Calculated properties

1T-PtTe<sub>2</sub>, titanium replacing platinum, doped with 16.7% titanium
functional: HSE06 hybrid DFT
net spin moment of the cell: 0.834 μB
largest spin moment on one atom: 0.815 μB

Co1 Ni2 Pt3 (C2/m)
functional: optB86b-vdW
theoretical band gap: 0.00 eV

Ca2 La1 O6 Ta1 (C2/m), (010) surface, t<sub>film</sub> = 8.8 Å
functional: r2SCAN+D3(BJ)-ATM
remark: doubtful: the cells may differ in a second way, such as a distortion that only some of them made, so their differences needn't come from the stated change
electron affinity: 3.46 eV

Pb2 Sn1 Te4 Zn1 (P4/mmm)
functional: rMS-RPBEl
remark: doubtful
density of states within about 0.4 eV of the Fermi level: 0.249 states/eV per atom

Pd2 Se3 Sn1 (P-3), neutral palladium self-interstitial, 36 atoms per supercell, pure elements as reference
functional: DFT (PBEsol)
defect formation energy: -0.42 eV

Nb2 Pt1 (P4/nmm)
functional: HSE06 hybrid DFT
density of states within about 0.4 eV of the Fermi level: 0.654 states/eV per atom

Bi1 Ca1 Cl1 O2 (P2<sub>1</sub>/m), (110) surface, t<sub>film</sub> = 10.2 Å
functional: sX-LDA
electron affinity: 3.11 eV

Hf2 S3 Te1 (Pm)
functional: r2SCAN+D3(BJ)
energy of formation: -1.65 eV/atom

Pt2GaSi (P21/m), (001) surface, 18.7 Å film
functional: DFT-LDA
theoretical band gap: 0.00 eV

Rh1 Sb1 Y1 (F-43m)
functional: N12
volume: 22.3 Å³/atom

Nb3 Ta13 (Amm2), neutral vacancy on the niobium sublattice (next to 2 Nb and 6 Ta), 32-atom host supercell
functional: HSEsol
remark: doubtful
density of states within about 0.4 eV of the Fermi level: 0.975 states/eV per atom

scheelite-type BaMoO<sub>4</sub> (I4<sub>1</sub>/a), cerium replacing barium, 1 out of 4
functional: RS-DDH
remark: doubtful
theoretical widest gap near the Fermi level: 2.304 eV
experiment: undoped BaMoO4 (scheelite, I41/a): optical gap 4.5 eV (powder, ball-milled 5 h at 500 rpm, crystallite size 24 nm, UV-Vis absorption)

Bi1 In1 Ti6 (Pm-3)
functional: HSE06 hybrid DFT
density of states within about 0.4 eV of the Fermi level: 1.173 states/eV per atom

BaPtBi3 (Pmn21), (010) surface, 13.1 Å film
functional: r2SCAN+D3(BJ)
surface energy: 0.45 J/m2

P1 Se2 Y3 (P-3m1)
functional: rev-vdW-DF2
remark: doubtful: it includes the strain energy of another functional's geometry
energy of formation: -1.87 eV/atom

Au4 Li1 Pd2 (Immm)
functional: PET-MAD-S 1.6 (machine-learned potential)
energy of formation: -0.23 eV/atom

PbO2 (Pnnm)
functional: DFT (PBEsol)
theoretical gap between filled and empty levels: 0.056 eV

Mn8 N1 (Fm-3m)
functional: PET-OMat-S (machine-learned potential)
energy of formation: -0.16 eV/atom

LiNbO3-type ZnSnO<sub>3</sub>, silver replacing zinc, 1 out of 8
functional: r2SCAN meta-GGA
net spin moment of the cell: 0.999 μB
largest spin moment on one atom: 0.417 μB

Cu4 Na1 O12 Te2 Tl3 (C2/m)
functional: r2SCAN meta-GGA
remark: not the ground state
lattice constant a: 12.99 Å
lattice constant b: 9.371 Å
lattice constant c: 5.239 Å

Bi3 Cs4 Tl1 (Pmm2), neutral antisite thallium on the bismuth sublattice (site 2 of 3), 32 atoms per supercell, pure elements as reference
functional: r2SCAN+SOC
defect formation energy: 1.16 eV

ZrNbO4 (I41md), (110) surface, 9.6 Å film
functional: HSE06 hybrid DFT
ionization energy: 4.14 eV

HfTiMoSi6 (P2), Ag substituting for Ti, 1 in 4
functional: HSE06 hybrid DFT
density of states within about 0.4 eV of the Fermi level: 0.244 states/eV per atom

Ir1 Sn1 Zr1 (P-62c), indium replacing tin, 1 out of 12
functional: r2SCAN meta-GGA
lattice constant a: 7.359 Å
lattice constant c: 7.367 Å
mean distance from the doped site to its 4 nearest neighbours: 2.748 Å
change in volume per atom: -0.058 %